Computed values

Within DFT-r2SCAN, copper germanide (Cu3Ge) [Pm-3m] is found to have a Cu 3d contribution to N(E_F) in states per eV per Cu atom of 0.11, a Ge 4s contribution to N(E_F) in states per eV per Ge atom of 0.092 and a Ge 4p contribution to N(E_F) in states per eV per Ge atom of 0.49.
TlCaVCl6 [P312] was studied in DFT-HSE06, where its calculated minimum direct band gap equals 2.64 eV and its calculated energy gap including spin-orbit interaction equals 2.64 eV.
Within DFT-r2SCAN, Tb2Co2Al [Immm] is found to have a Co–Co nearest-neighbor distance of 2.27 Å, a closest Co–Al contact distance of 2.57 Å and a closest Tb–Co contact distance of 2.93 Å.
NaPd5As2 [Immm] was studied in DFT-r2SCAN, where its modulus of the arsenic nuclear quadrupole coupling e²Qq/h equals 86.6 MHz and its highest nuclear quadrupole resonance frequency of arsenic equals 45.6 MHz.
Fe4Ir2AlSi [P-4m2] was studied in DFT-r2SCAN, where its imaginary part of the dielectric constant due to interband transitions at 3 eV equals 12 and its imaginary part of the dielectric constant due to interband transitions at 5 eV equals 9.2.
Ru2TaSn [I4/mmm] was studied in DFT-r2SCAN, where its Bader partial charge averaged over Ru sites equals -0.89 e, its Bader partial charge averaged over Ta sites equals 1.36 e and its Bader partial charge averaged over Sn sites equals 0.42 e.
Y4Pd2Ga5 [P2/m] was studied in DFT-r2SCAN, where its average Bader volume of Y equals 16.1 Å3, its average Bader volume of Pd equals 23.4 Å3 and its average Bader volume of Ga equals 24.4 Å3.
Ca2CoIr2 [Immm] was studied in DFT-r2SCAN, where its D(E_F) equals 0.42 per eV per atom.
Mg2Co3Sb [R-3m] was studied in DFT-r2SCAN (remark: metallic, and in good metals electrons carry most of the heat), where its bulk/shear modulus ratio equals 1.69, its longitudinal sound velocity equals 5.47 km/s, its shear wave velocity equals 3.14 km/s, its Debye sound velocity v_D equals 3.49 km/s, its Debye temperature θ_D equals 418 K and its lower limit of lattice thermal conductivity equals 1.1 W/m·K.
Cs3MgCd2Cl9 [P-3m1] was studied in r2SCAN+rVV10, where its electron effective mass in the ab plane equals 0.32 m_e and its electron effective mass m_e* along the c direction equals 0.35 m_e.
Within DFT-r2SCAN, La5Ge2Sb [I4/mcm] is found to have a shear elastic modulus of 26.9 GPa, a modulus of elasticity of 68.1 GPa, a Poisson's coefficient ν of 0.27, a volumetric mass density of 6.39 g cm⁻³, a bulk modulus of 47.9 GPa and an A^U of 0.17.
Within DFT-r2SCAN, Y3AsO7 [Cmcm] is found to have a shear elastic modulus of 100 GPa, a modulus of elasticity of 254 GPa, a Poisson's coefficient ν of 0.26, a volumetric mass density of 5.53 g cm⁻³, a bulk modulus of 179 GPa and an A^U of 0.09.